At the r²SCAN with semicore states level, an O atom (bonded to 2 In, 1 Ga and 1 Zn at 1.94 to 2.24 Å) in amorphous InGaZnO4 (cooled at 270 K/ps) (defect-free, quenched sample 3) (remark: such values missed their lab check; a learned potential made the glass) shows a ¹⁷O quadrupolar coupling constant C_Q of -1.55 MHz.